Calculated properties

r2SCAN run on α-Sn2Bi2O7 in Cc, (10-1) face finished: surface energy = 1.15 J m-2